DFT results

Task: estimate the harmonic transition-state theory on RPBE//rev-vdW-DF2 result for the reaction MoF5* + Si* → MoF4* + SiF* on Si-terminated Mo3Si(110) precovered with 8.9 Si per nm² (periodic surface cell of 1.35 square nanometres) (remark: only an estimate, as no saddle converged; may be too fast, as any rise to the separated fragments isn't counted).
Answer: log10 of the forward reaction rate per site in s⁻¹ at unit coverages and 200 °C 11.7, log10 of the forward reaction rate per site in s⁻¹ at unit coverages and 300 °C 12.0 and log10 of the forward reaction rate per site in s⁻¹ at unit coverages and 400 °C 12.3

Task: estimate the harmonic transition-state theory on optB88-vdW//rev-vdW-DF2 result for the reaction MoO2(acac)2* → MoO2(CH3C(O)CHC(CH2)O)(acac)* + H* on Mo(321) precovered with 1.2 acac per nm² (1.67 nm² cell, acac: acetylacetonate) (remark: the same calculation in rev-vdW-DF2 missed its lab check on clean surfaces' barriers; may be too fast, as any rise to the separated fragments isn't counted).
Answer: log10 of the rate constant of the forward reaction in s⁻¹ at 200 °C 8.0, log10 of the rate constant of the forward reaction in s⁻¹ at 300 °C 8.8, log10 of the rate constant of the forward reaction in s⁻¹ at 400 °C 9.5 and log10 of the probability of reaction per impinging gas molecule at 300 °C, provided the layer does not block it 0.0

Task: estimate the harmonic transition-state theory on r2SCAN+rVV10//rev-vdW-DF2 result for the reaction CH3OH* → CH3* + OH* on Rh(111) precovered with 1.9 (MeCp) per nm² (periodic surface cell of 1.57 square nanometres) (remark: the same calculation in rev-vdW-DF2 missed its lab check on clean surfaces' barriers; the slab's lower magnetic state isn't used).
Answer: log10 of the rate constant of the forward reaction in s⁻¹ at 200 °C -8.4, log10 of the rate constant of the forward reaction in s⁻¹ at 300 °C -4.9, log10 of the rate constant of the forward reaction in s⁻¹ at 400 °C -2.4, 300 °C reverse rate constant per site at unit coverages, log10(k/s⁻¹) -7.6 and log10 of the probability of reaction per impinging gas molecule at 300 °C, provided the layer does not block it -14.9

Q: What does harmonic transition-state theory on r2SCAN+rVV10//rev-vdW-DF2 give for the reaction Ti(CH3)2(Cp)* → Ti(CH3)2* + (Cp)* on Si/Ti-terminated Ti5Si3(0001) (remark: the same calculation in rev-vdW-DF2 missed its lab check on barriers; run without spin, with rev-vdW-DF2's change with spin added; the program warned about an electronic state; the saddle has no imaginary mode on a rigid slab; the barrier may be far too high, as the path may not begin at the reactant's lowest pose; an earlier saddle may be higher)?
A: The log10 of the rate constant of the forward reaction in s⁻¹ at 200 °C is 6.0, the log10 of the rate constant of the forward reaction in s⁻¹ at 300 °C is 7.2, the log10 of the rate constant of the forward reaction in s⁻¹ at 400 °C is 8.1 and the 300 °C reverse rate constant per site at unit coverages, log10(k/s⁻¹) is 7.2.

Q: What does harmonic transition-state theory on rev-vdW-DF2 give for SiH2OH(ads) → SiHOH(ads) + H(ads) on tetragonal MoSi2(110) (Mo/Si termination) (remark: this method missed its lab check on barriers)?
A: The log10 of the rate constant of the forward reaction in s⁻¹ at 200 °C is 5.5, the log10 of the rate constant of the forward reaction in s⁻¹ at 300 °C is 6.9, the log10 of the rate constant of the forward reaction in s⁻¹ at 400 °C is 7.9 and the 300 °C reverse rate constant per site at unit coverages, log10(k/s⁻¹) is 4.9.

Task: estimate the harmonic transition-state theory on rev-vdW-DF2 result for the reaction acac* → CH3C(CH)O* + CH3CO* on Al/Ru-terminated RuAl(110) (acac: acetylacetonate) (remark: this method missed its lab check on barriers).
Answer: log10 of the rate constant of the forward reaction in s⁻¹ at 200 °C 6.1, log10 of the rate constant of the forward reaction in s⁻¹ at 300 °C 7.4, log10 of the rate constant of the forward reaction in s⁻¹ at 400 °C 8.3 and 300 °C reverse rate constant per site at unit coverages, log10(k/s⁻¹) 2.9

Task: estimate the harmonic transition-state theory on r2SCAN+rVV10//rev-vdW-DF2 result for the HfSi(210) surface reaction CH3I* → CH3* + I* (Si-terminated slab, cell edges b < c < a) (remark: the same calculation in rev-vdW-DF2 missed its lab check on barriers).
Answer: log10 of the rate constant of the forward reaction in s⁻¹ at 200 °C 5.4, log10 of the rate constant of the forward reaction in s⁻¹ at 300 °C 6.6, log10 of the rate constant of the forward reaction in s⁻¹ at 400 °C 7.5, 300 °C reverse rate constant per site at unit coverages, log10(k/s⁻¹) -2.2 and log10 of the reaction probability per incident gas molecule at 300 °C -0.2

Task: estimate the harmonic transition-state theory on RPBE//rev-vdW-DF2 result for Mo(NH3)P* dissociation to MoP* + NH3* on β-Mo2N(001) (Mo/N termination).
Answer: log10 of the rate constant of the forward reaction in s⁻¹ at 200 °C 2.5, log10 of the rate constant of the forward reaction in s⁻¹ at 300 °C 4.2 and log10 of the rate constant of the forward reaction in s⁻¹ at 400 °C 5.5

Task: estimate the harmonic transition-state theory on r2SCAN+rVV10//rev-vdW-DF2 result for the reaction SiHCl3* → SiHCl2* + Cl* on Si-terminated NbSi2(10-12) precovered with 3.9 N(CH3)2 per nm² (1.53 nm² cell) (remark: the same calculation in rev-vdW-DF2 missed its lab check on clean surfaces' barriers; the barrier may be too low, as DFT didn't follow the whole path).
Answer: log10 of the rate constant of the forward reaction in s⁻¹ at 200 °C -3.0, log10 of the rate constant of the forward reaction in s⁻¹ at 300 °C -0.2, log10 of the rate constant of the forward reaction in s⁻¹ at 400 °C 1.7 and log10 of the probability of reaction per impinging gas molecule at 300 °C, provided the layer does not block it -12.8

Q: What does harmonic transition-state theory on r2SCAN+rVV10//rev-vdW-DF2 give for the reaction Ir(acac)(CO)2* + O* → Ir(acac)(CO)* + CO2* on Ir(100) (acac: acetylacetonate) (remark: the same calculation in rev-vdW-DF2 missed its lab check on barriers; only an estimate, as no saddle converged)?
A: The log10 of the forward reaction rate per site in s⁻¹ at unit coverages and 200 °C is -0.1, the log10 of the forward reaction rate per site in s⁻¹ at unit coverages and 300 °C is 2.1, the log10 of the forward reaction rate per site in s⁻¹ at unit coverages and 400 °C is 3.6 and the 300 °C reverse rate constant per site at unit coverages, log10(k/s⁻¹) is 3.3.

Task: estimate the harmonic transition-state theory on rev-vdW-DF2 result for the SiH3OCH3* → SiH2OCH3* + H* step on ZrSi2(021) with Si termination and axes c < a < b (remark: this method missed its lab check on barriers).
Answer: log10 of the rate constant of the forward reaction in s⁻¹ at 200 °C 11.1, log10 of the rate constant of the forward reaction in s⁻¹ at 300 °C 11.6, log10 of the rate constant of the forward reaction in s⁻¹ at 400 °C 11.9, 300 °C reverse rate constant per site at unit coverages, log10(k/s⁻¹) 1.2 and log10 of the reaction probability per incident gas molecule at 300 °C -0.1

Task: estimate the harmonic transition-state theory on rev-vdW-DF2 result for fluorine-assisted abstraction Si2H6* + F* → SiH3SiH2* + HF* on Ru(0001) precovered with 11.8 F per nm² (periodic surface cell of 1.02 square nanometres) (remark: this method missed its lab check on clean surfaces' barriers; it may split as it lands; only an estimate, as no saddle converged).
Answer: log10 of the forward reaction rate per site in s⁻¹ at unit coverages and 200 °C 3.9, log10 of the forward reaction rate per site in s⁻¹ at unit coverages and 300 °C 5.5 and log10 of the forward reaction rate per site in s⁻¹ at unit coverages and 400 °C 6.7